Calculated properties

- NbSi2 (space group P6222), Rh on Si's site: RPBE on r²SCAN geometries (remark: not checked against measurements) heat of solution of rhodium (references: bulk Rh and bulk Si) 1.03 eV
- WC (space group P-6m2), F trapped at a vacancy of W, F next to 2 W and 6 C, including the vacancy's formation, F taken from HF with release of H2, removed W referred to the pure element: r²SCAN+rVV10 on rescaled r²SCAN geometries (remark: not checked against measurements) energy of solution ΔE_sol (ZPE not included) 8.20 eV, solution energy including r2SCAN zero-point energy 8.18 eV
- iridium(IV) oxide (space group P42/mnm), silicon replacing iridium: RPBE on r²SCAN geometries (remark: not checked against measurements) heat of solution of silicon (references: bulk Si and bulk Ir) -4.22 eV
- Mo (space group Im-3m), I trapped at a vacancy, I next to 14 Mo, including the vacancy's formation, I taken from HI with release of H2: r²SCAN+rVV10 on rescaled r²SCAN geometries (remark: not checked against measurements) energy of solution ΔE_sol (ZPE not included) 3.37 eV, solution energy including r2SCAN zero-point energy 3.39 eV
- trinickel silicide (space group Pm-3m), zirconium replacing nickel: RPBE on r²SCAN geometries (remark: not checked against measurements) heat of solution of zirconium (references: bulk Zr and bulk Ni) 0.77 eV
- dinickel silicide (space group Pnma), ruthenium replacing nickel, most stable of the symmetry-inequivalent sites, chemical-potential limits from the pure elements or the onset of spontaneous vacancies, other compounds neglected: RPBE on r²SCAN geometries (remark: not checked against measurements) solution energy of Ru under Ni-rich conditions, relative to bulk Ru 0.05 eV, solution energy of Ru under Si-rich conditions, relative to bulk Ru -0.72 eV
- an extra Co atom in amorphous silicon oxycarbide with 9% C and no H, charge +1, Fermi level at mid-gap, mean over cells' lowest sites: r²SCAN+rVV10 on r²SCAN geometries (remark: not checked against measurements; the glass is a bond-switching model) solution energy relative to bulk Co 2.53 eV, solution energy relative to a free Co atom -2.36 eV
- amorphous TiSi2O6 network, one Cl2 molecule, energetically preferred site in one glass model, centered 2.89 Å from the nearest atom of the unperturbed network, closest approach Cl–O at 2.83 Å: r²SCAN on r²SCAN+rVV10 geometries (remark: not checked against measurements; a learned potential made the glass; for the intact gas, which may also react with the glass) E_sol (vs. free gas, < 0 if bound) -0.20 eV
- tungsten silicide (space group I4/mmm), palladium replacing tungsten: PBEsol on r²SCAN geometries (remark: not checked against measurements; may not be converged with the cell's size) heat of solution of palladium (references: bulk Pd and bulk W) 1.79 eV
- Ge_i in amorphous La2O3, +3 charge state, Fermi level at the middle of the gap, averaged over supercells using the most stable site in each: DFT (r2SCAN) (remark: not checked against measurements; a learned potential made the glass; an electronic state is unsure; the glass settled further in some cells) solution energy relative to bulk Ge 0.67 eV, solution energy relative to a free Ge atom -3.21 eV
- OsAl (space group Pm-3m), Zn on Os's site, rich limits set by the pure elements or spontaneous vacancies, ignoring other compounds: RPBE on r²SCAN geometries (remark: not checked against measurements) solution energy of Zn under Os-rich conditions, relative to bulk Zn 0.38 eV, solution energy of Zn under Al-rich conditions, relative to bulk Zn -0.34 eV
- zirconium(III) nitride (space group Fm-3m), one S atom captured by the N monovacancy, S uptake from H2S with H2 evolution, at a site bordered by 6 Zr, counting the cost of creating the vacancy by moving one N to its elemental phase: r²SCAN+rVV10 on rescaled r²SCAN geometries (remark: not checked against measurements) energy of solution ΔE_sol (ZPE not included) 2.77 eV, solution energy including r2SCAN zero-point energy 2.71 eV
- vanadium(III) nitride (space group P-6m2), silver interstitial defect: RPBE on r²SCAN geometries (remark: not checked against measurements; it pushes an atom of V off its site) solution energy of Ag relative to bulk Ag 14.48 eV
- Be_i in amorphous TiN, geometry-optimized from the largest cavities, site average: PBEsol on r²SCAN geometries (remark: not checked against measurements; a learned potential made the glass) solution energy relative to bulk Be -0.48 eV
- isolated Rh atom dissolved in sp²-bonded a-BN, +1 charge state, Fermi level at the middle of the gap, averaged over supercells using the most stable site in each: PBEsol on r²SCAN geometries (remark: not checked against measurements; the glass is a bond-switching model; the guest binds to a flaw of the glass in some cells; the glass settled further in some cells) solution energy relative to bulk Rh 1.63 eV, solution energy relative to a free Rh atom -5.04 eV
- zirconium boride (space group P6/mmm), iron replacing zirconium, chemical-potential range limited by precipitation of the pure elements or by vacancies forming spontaneously, without other compounds as competing phases: optB86b-vdW on r²SCAN geometries (remark: not checked against measurements; may not be converged with the cell's size) solution energy of Fe under Zr-rich conditions, relative to bulk Fe 4.08 eV, solution energy of Fe under B-rich conditions, relative to bulk Fe 0.92 eV